formula  symmetry  system  method  remark  result  experimental value
Au$_{4}$InSr  F$\bar{4}$3m  -  WC  -  589 nm reflectivity 67.81 %; refractive index at a wavelength of 589 nm 1.800; 589 nm extinction coefficient 3.811; refractive index at a wavelength of 193 nm 1.189; 193 nm extinction coefficient 1.479  -
AsTi$_{2}$(001) surface  Pnma  4.1 Å thick  GGA-PBEsol  -  electronic density of states near the Fermi level (within about 0.2 eV) 1.461 states/eV per atom  -
NiSi$_{2}$TiV$_{2}$  R$\bar{3}$m  neutral vacancy on the Ni sublattice, 24-atom simulation cell  r²SCAN  -  electronic density of states near the Fermi level (within about 0.4 eV) 0.928 states/eV per atom  -
Ta3Nb4CN6  I4mm  Sb substituting for Nb (site 3 of 4), 12.5% Sb  r2SCAN+SOC  -  electronic density of states near the Fermi level (within about 0.4 eV) 0.403 states/eV per atom  -
ordered TiW$_{0.5}$Mo$_{0.5}$S$_{4}$  Pmm2  neutral vacancy on the S sublattice (next to 2 Mo and 1 Ti), 24-atom supercell, elemental reference states  PET-MAD-S 1.6 (machine-learned potential)  doubtful: it includes the strain energy of another functional's geometry  E$_{f}$ 2.64 eV  -
Pt2Te  P63/mmc  (0001) surface, 13.0 Å film  HISS  -  electronic density of states near the Fermi level (within about 0.2 eV) 0.235 states/eV per atom  -
As$_{2}$CaO$_{8}$Sr$_{2}$  R$\bar{3}$m  -  evGW@r2SCAN  -  theoretical band gap E$_{g}$ 7.75 eV  -
GaTeY$_{2}$(001) surface  Cmcm  4.1 Å thick  GGA-PBEsol  -  WF 3.05 eV  -
Ca$_{2}$Pd$_{3}$Sb$_{2}$(100) surface  C2/m  5.0 Å thick  HISS  doubtful: it includes the strain energy of another functional's geometry  surface energy per unit area 0.80 J/m^2  -
cubic BaO$_{3}$Sn  Pm$\bar{3}$m  -  MS2  -  theoretical width of the largest electronic gap close to E$_{F}$ 1.296 eV; theoretical gap between the highest occupied and lowest unoccupied levels 1.296 eV  band gap = 3.0 eV (perovskite, approximate)
ordered Cd$_{0.25}$Hg$_{0.75}$Se  I$\bar{4}$2m  Cd-site Ga, 1 of 4 replaced  HSE  doubtful: it includes the strain energy of another functional's geometry  substitution energy 0.46 eV  -
CoGeNb(010) surface  Pnma  3.7 Å thick  GGA-PBEsol  -  WF 4.62 eV  -
BNTi$_{2}$(001) surface  Cmcm  9.0 Å thick  HSE  -  theoretical band gap E$_{g}$ 0.00 eV  -
Pt$_{3}$Sn(0001) surface  P6$_{3}$/mmc  4.6 Å thick  GGA-PBEsol  -  WF 5.14 eV  -
ordered Cd$_{0.25}$Hg$_{0.75}$S  Pm$\bar{3}$m  -  RPA@r2SCAN  -  formation energy from the elements -0.27 eV per atom  -
Ta2W3  R-3m  -  vdW-DF-cx  -  electronic density of states near the Fermi level (within about 0.2 eV) 0.406 states/eV per atom  -
Mn4GaAl5  C2/m  -  r2SCAN+rVV10  -  electronic density of states near the Fermi level (within about 0.2 eV) 0.438 states/eV per atom; spin polarization around the Fermi energy -21.20 %; highest spin moment of any atom 3.112 μ_B  -
CoInMn$_{2}$  F$\bar{4}$3m  In-site Cd, 1 of 8 replaced  GGA-PBEsol  doubtful  length of lattice vector a 5.963 Å; average bond length at the dopant site (8 nearest neighbors) 2.581 Å; relative change in volume per atom 0.165 %  -
Nb4AlC2P  P-6m2  (11-20) surface, 4.8 Å film  HSE  doubtful: it includes the strain energy of another functional's geometry  surface energy per unit area 2.63 J/m^2  -
K$_{2}$O$_{5}$Ti$_{2}$  C2/m  O-site N (next to 1 Ti), 1 of 20 replaced  r2SCAN+D3(BJ)  -  total spin moment per cell 1 μ_B; highest spin moment of any atom 0.639 μ_B  -
Al$_{3}$Ru$_{5}$Ta$_{2}$  P$\bar{1}$  -  r²SCAN  -  length of lattice vector a 4.324 Å; b lattice parameter 5.281 Å; unit-cell edge length c 6.851 Å  -
FeGe$_{2}$In$_{3}$Sc$_{3}$  P31m  -  r²SCAN  -  electronic density of states near the Fermi level (within about 0.4 eV) 0.380 states/eV per atom  -
Al$_{4}$IrNi$_{2}$Rh(11$\bar{2}$0) surface  R$\bar{3}$m  4.2 Å thick  HSE  doubtful: it includes the strain energy of another functional's geometry  surface energy per unit area 1.85 J/m^2  -
α-SiZr(110) surface  -  9.9 Å thick  HSE  doubtful: it includes the strain energy of another functional's geometry  surface energy per unit area 1.94 J/m^2  -